Computed values

According to ωB97M-V//ωB97X-D3(BJ), gaseous WClBr3⁺ (cation of: tribromochlorotungsten) has a spin degeneracy of the electronic ground state of 2.
At the DFT (r2SCAN) level, an O vacancy near the interface of amorphous ZrO2 on amorphous Al2O3 (1.8 Å into the amorphous ZrO2 from interface 1, total charge +1, reaction: H in the O vacancy → the vacancy + H on a nearby anion) (remark: one path at one site in one model; an end point may not be fully relaxed; the products have a lower arrangement; not checked against measurements) shows a back-reaction barrier, E_b,rev of 0.22 eV and an energy of reaction (final minus initial state) of 2.91 eV.
According to PBE0-D3(BJ) on r2SCAN+rVV10 geometries, the reaction Si-N + H2 → Si-H + H-N of one molecule with one Si-N bond in amorphous SiBCN network in which 8% of the atoms are hydrogen (simulation cell Si28B24N54C8H10) (for one 1.74 Å bond chosen as representative, with 4 N around the Si under attack and 1 B plus 2 Si around the leaving N, at 116° and 121° to the bond) (remark: the same calculation in r2SCAN+rVV10 missed its lab check on reaction energies; the glass is a bond-switching model; other bonds change too; this glass's gap and easiest reactions may be those of defects; the attacked bond doesn't fully break) has an energy of reaction from the separated gas molecule and glass, negative when energetically favored of 1.25 eV.
According to LAK on r2SCAN geometries, a Zn atom (bonded to 4 O; 4.00 Å from the defect) at interstitial H (charge -1; as H on metal; nearest metals Ga at 1.6 Å, Zn at 2.3 Å, Zn at 2.5 Å, In at 3.1 Å and Ga at 3.1 Å) in a-InGaZnO4 (cooling rate 270 K/ps) (remark: such values missed their lab check; a learned potential made the glass; usually not the lowest form at this charge) has a zinc-67 quadrupolar coupling C_Q of -19.5 MHz.
At the a collision-limit estimate on PBE0-D3(BJ) level, the gas-phase reaction AlEt3 → AlEt2 + Et (remark: not checked against measurements) shows a log₁₀ of the upper-bound high-pressure-limit rate coefficient in s⁻¹ at 200 °C of -13.5, a log₁₀ of the upper-bound high-pressure-limit rate coefficient in s⁻¹ at 300 °C of -7.7 and a log₁₀ of the upper-bound high-pressure-limit rate coefficient in s⁻¹ at 400 °C of -3.6.
At the DFT (r2SCAN) level, interfacial Al in the Mo(110)/Ti-TiN(111) coincidence interface (Ti-terminated TiN) (one solute atom per 0.98 nm², with TiN strained 0.2% and -2.7% to fit a 14:13 surface-cell match at 0.8° rotation) (remark: not checked against measurements; an idealized interface, with no sites tried inside the TiN) shows a ΔE_seg for the most stable segregation site, bulk Mo substitutional reference (negative = attractive) of -0.13 eV.
At the optB88-vdW//rev-vdW-DF2 level, C40 VSi2 (P6222) (remark: not checked against measurements) shows a formation free energy at 200 °C including harmonic vibrational contributions of -0.302 eV/atom, a formation free energy at 300 °C including harmonic vibrational contributions of -0.297 eV/atom and a formation free energy at 400 °C including harmonic vibrational contributions of -0.293 eV/atom.
According to rev-vdW-DF2//r2SCAN+rVV10, the removal of one surface atom as ZnCl2(g) on wurtzite ZnO(0001) hydroxylated with 5.6 bridging OH per nm², after substitution of 5.5 OH per nm² by Cl (1.08 nm² slab cell) (remark: not checked against measurements; an upper bound; the polar slab has an unscreened field) has a lowest removal energy found among the sites, with any ligands supplied by the surface of 3.32 eV.
At the dielectric-dependent r2SCAN hybrid on r2SCAN geometries level, the non-dissociated 60° dislocation in aluminum phosphide (AlP) (F-43m) (Burgers vector 1/2⟨110⟩, line along ⟨110⟩, glide plane (111), core structure: shuffle set, with a fivefold column, dipole array with cores 18 Å apart) (remark: the same calculation in r2SCAN missed its lab check; depends a little on where the elastic correction puts the line) shows an average excess core energy per unit length of the Al and P cores over the most stable r2SCAN structure of 0.140 eV/Å.
According to LAK on r2SCAN geometries, an O atom (neighbours In at 2.07 Å (which has 3 O), Zn at 2.09 Å (4 O), In at 2.12 Å (5 O), In at 2.23 Å (6 O); 3.03 Å from the defect) at an O vacancy (charge +1; the missing O was bonded to 2 In and 1 Zn; nearest metals In at 1.5 Å, In at 2.5 Å, Zn at 2.7 Å, Ga at 3.2 Å and In at 3.5 Å) in non-crystalline In–Ga–Zn oxide with [In]:[Ga]:[Zn] = 3:1:1 (remark: not checked against measurements; a learned potential made the glass; this form is never the stable one in HSE06) has a ¹⁷O isotropic hyperfine coupling constant of -57.3 MHz, a ¹⁷O hyperfine coupling A_xx (smallest-magnitude principal value) of -43.5 MHz, a principal value of A(¹⁷O) with the second-largest magnitude of -43.9 MHz and a ¹⁷O hyperfine tensor eigenvalue of greatest magnitude of -84.5 MHz.
According to r2SCAN with HSE06 band edges, Al_Ce in fluorite ceria (at the chemical-potential limit giving the lowest formation energy, Δμ(Al) = -6.62 eV, Δμ(Ce) = -8.97 eV (elemental references)) (remark: not checked against measurements) has a formation energy (charge +3, Fermi level at VBM) of 0.26 eV, a formation energy (charge +2, Fermi level at VBM) of 0.89 eV, a formation energy (charge +1, Fermi level at VBM) of 1.94 eV, a formation energy (charge 0, Fermi level at VBM) of 4.16 eV, a formation energy (charge -1, Fermi level at VBM) of 5.12 eV and a formation energy for E_F in the middle of the band gap of 3.31 eV.
At the r2SCAN+rVV10 level, polar orthorhombic ZrO2 (space group 29) with cation-site Ca at 3.12% and compensating O vacancies on 1.56% of the O sublattice (film constrained in plane to the (111) net of the polar phase, biaxially strained by +1%, own lowest-energy orientation, alloy modeled by one Zr31CaO63 SQS) shows an average volume per cation of 34.45 Å^3 and a (σ_xx + σ_yy)/2 with z along the plane normal, tensile positive of 3.3 GPa.
According to hybrid DFT (HSE06), an Al atom (bonded to 3 N at 1.89 to 1.98 Å and 1 Ga at 2.68 Å; 1.8 Å from the defect's centre; 6.2 Å into the Al0.25Ga0.75N from the interface at the Ga face (0001) of Al0.25Ga0.75N) at an N vacancy (charge -1; 6.1 Å into the Al0.25Ga0.75N from the interface at the N face (000-1) of Al0.25Ga0.75N) in a stack of Al2O3/Al0.25Ga0.75N(0001) (remark: one small model of the interface; the glass has partly ordered) has a ground-state Al partial charge from intrinsic atomic orbitals of 0.84 e.
At the RPBE + defect scattering theory level, Co_Si in titanium monosilicide (TiSi) (Pnma) (remark: not checked against measurements; only the initial slope, as a whole at.% may add far less; it's magnetic in only some functionals) shows an average residual resistivity per at.% over crystal directions, dilute limit of 146 μΩ cm per at.%.
According to hybrid DFT (HSE06), a Si dangling bond (back-bonded to one Ge, one O and one Si) with added Cl near the interface between HfO2/SiO2 and Si0.75Ge0.25(001) strained to the Si lattice (0.6 Å into Si0.75Ge0.25 from interface 1 (top (001) face of Si0.75Ge0.25, in contact with SiO2)) (remark: one site in one model; shallow levels aren't counted; a lower structure may be missing) has a defect charge q stable over the whole Si0.75Ge0.25 bandgap of 0.00 e.
At the r2SCAN-D4//ωB97X-D3(BJ) level, the gas-phase dissociative ionization e⁻ + TiH2Cl → TiHCl + H⁺ + 2 e⁻ (remark: not checked against measurements) shows an E_th (thermochemical, 0 K) of 16.15 eV.
At the r2SCAN+rVV10 level, the reaction C2H5S* → C2H5* + S* at a full inhibitor layer of ethanethiol (bound by EtSH → C2H5S* + ½ H2; 6.1 per nm²) on clean (111) facet of Cu (in-plane cell area 1.48 nm²) (remark: a surface atom is also pulled from its site) shows a S–C separation at the saddle point for the bond that breaks of 2.30 Å and a lower bound on the imaginary frequency of the transition state of 279 cm⁻¹.
At the DFT (r2SCAN) level, S substituting for Ni at the metastable form of the coincidence interface of NiAl(110) with N-terminated wurtzite AlN(000-1) (one solute atom per 0.93 nm², matched at 8:11 surface cells, rotated by 12.4°, AlN strained by 3.7% and -2.7%) (remark: not checked against measurements; an idealized interface, with no sites tried inside the AlN; the clean interface may be only metastable; a lower, rearranged form isn't counted) shows a minimum segregation energy over all sites, relative to a substitutional site in bulk NiAl (negative if bound) of -2.87 eV.
According to RPBE//r2SCAN+rVV10, the reaction SiHCl3(g) → SiCl3* + H* (dissociative adsorption) at neighbouring atoms of two dimers in one row (bare Si and bare Si) on clean Si(001)-2×1 (2.36 nm² cell) (remark: r2SCAN+rVV10 missed its lab check on barriers; the path was followed in a higher electronic state) has a forward reaction barrier from the adsorbed state of 0.34 eV, a saddle-point energy relative to the separated reactants of 0.51 eV, a reverse barrier height E_b,rev of 1.81 eV and a ΔE‡_overall, largest rise from any state to a subsequent one of 0.51 eV.
According to DFT (r2SCAN), an O atom (bonded to 2 In and 2 Ga; 3.51 Å from the defect) at interstitial H (charge +1; as a hydroxyl; nearest metals Ga at 2.4 Å, Ga at 2.4 Å, In at 2.9 Å, In at 3.1 Å and Ga at 3.1 Å) in non-crystalline In–Ga–Zn oxide with [In]:[Ga]:[Zn] = 2:2:1 (remark: such values missed their lab check; a learned potential made the glass) has a C_Q(¹⁷O) of 3.54 MHz and an asymmetry parameter η of the electric field gradient tensor of 0.43.
According to DFT (r2SCAN), Pd (Fm-3m) (in tension along [110], other stresses relaxed) (remark: this method missed its lab check; a lower, probably false magnetic state was set aside; run without spin, though a magnetic state lies lower at the highest stress) has an ideal tensile strength (first maximum of the true stress) of 3.80 GPa and a σ_ideal/E of 0.032.
At the RPBE//rev-vdW-DF2 level, CH3O on Rh(111) with 3.0 preadsorbed CH2CHCH2 per nm² (slab cell with a surface area of 1.01 nm²) (remark: the same calculation in rev-vdW-DF2 missed its lab check on clean surfaces) shows an E_form (ref. CH4(g), H2O(g), H2(g)) of 2.10 eV and a ΔΔE_ads vs. clean surface (positive = weaker binding) of 0.43 eV.
At the r2SCAN+rVV10//rev-vdW-DF2 level, the reaction RuHF4* + H* → RuF4* + H2* on Al-terminated RuAl(100) (remark: this method puts whole depositions too far uphill) shows a reaction energy relative to isolated adsorbed species, without coadsorbate interactions of 0.00 eV.
According to r2SCAN + Landauer transport, O at the asymmetric 31° grain boundary (-5 -3 4)/(-3 2 1) in θ-CuAl2 (lowest arrangement found, 3.63 solute atoms per nm²) (remark: this method missed its lab check on pure metals' clean boundaries; the solute changed the boundary's structure) has an excess specific resistance relative to the clean boundary of 0.402 fΩ m², an area-normalized resistance of 1.40 fΩ m², a ⟨R⟩ for electrons impinging from the (-5 -3 4) grain of 57.7 %, a ⟨R⟩ for electrons impinging from the (-3 2 1) grain of 56.4 % and a Landauer conductance per unit cross-sectional area of 0.4070 ×10¹⁵ S/m².